DFT results

Co₂Ni₅Rh (Pbam) by r²SCAN -> average Bader volume of Co 10.3 Å^3, average Bader volume of Ni 10.8 Å^3, average Bader volume of Rh 14.5 Å^3